With PBE+D3, we obtain for the rhombohedral Mg2AsI (11-20) surface (space group R3m, no. 160) (6.7 Å slab) (remark: doubtful: it includes the strain energy of another functional's geometry) a γ_surf of 0.45 J/m^2.
With PBE, we obtain for the beta-W (111) surface (6.9 Å slab) (remark: doubtful: it includes the strain energy of another functional's geometry) a γ_surf of 3.58 J/m^2. In the lab, W (Im-3m) shows a mean surface energy of 2.9 J/m².
With PW91, we obtain for the hexagonal TiAs (11-20) surface (space group P63/mmc, no. 194) (3.7 Å slab) (remark: doubtful: it includes the strain energy of another functional's geometry) a γ_surf of 0.93 J/m^2.
With WC, we obtain for the (010) surface of HfZrSi2 (space group P21/m) (5.7 Å film) (remark: doubtful: it includes the strain energy of another functional's geometry) a γ_surf of 2.08 J/m^2.
Calculations on the rhombohedral Ca2PI (11-20) surface (space group R-3m, no. 166) (12.9 Å slab) with PET-MAD-S 1.6 (machine-learned potential) yield a γ_surf of 0.78 J/m^2.
With PBEsol, we obtain for the trigonal GaInAs2 (11-20) surface (space group P3m1, no. 156) (8.3 Å slab) a γ_surf of 0.47 J/m^2.
With PET-OMat-S (machine-learned potential), we obtain for the orthorhombic NiFe3 (010) surface (space group Cmmm, no. 65) (5.8 Å slab) a γ_surf of 2.36 J/m^2.
Calculations on the (100) surface of Mn2FeSn (space group Ama2) (6.3 Å film) with PBEsol yield a γ_surf of 1.82 J/m^2.
Calculations on the (100) surface of RuCoSi2 (space group P21) (4.6 Å film) with optB88-vdW (remark: doubtful: it includes the strain energy of another functional's geometry) yield a γ_surf of 2.53 J/m^2.
Calculations on the orthorhombic TiCs2Cl4Br2 (110) surface (space group Imm2, no. 44) (6.0 Å slab) with PBEsol yield a γ_surf of 0.07 J/m^2.
Calculations on the zinc-blende InP (110) surface (12.5 Å slab) with CHGNet 0.3.0 (machine-learned potential) yield a γ_surf of 0.20 J/m^2. When it is measured, the surface energy is 0.86 J/m² ((110) face, fracture surface energy).
Calculations on the hexagonal NbTa5N6 (10-10) surface (space group P-62m, no. 189) (13.5 Å slab) with PBEsol yield a γ_surf of 3.52 J/m^2.
With PBEsol, we obtain for the orthorhombic TiHf2C3 (010) surface (space group Cmmm, no. 65) (13.5 Å slab) a γ_surf of 1.93 J/m^2.
Calculations on the (110) surface of RuIr (space group P4/mmm) (5.7 Å film) with MACE-MPA-0 (machine-learned potential) yield a γ_surf of 3.02 J/m^2.
Calculations on the orthorhombic Ga2InPAs2 (100) surface (space group Imm2, no. 44) (8.1 Å slab) with PBE+D3(BJ) (remark: doubtful: it includes the strain energy of another functional's geometry) yield a γ_surf of 0.78 J/m^2.
With LDA, we obtain for the (11-20) surface of TiWN (space group P3m1) (7.5 Å film) (remark: doubtful: it includes the strain energy of another functional's geometry) a γ_surf of 3.32 J/m^2.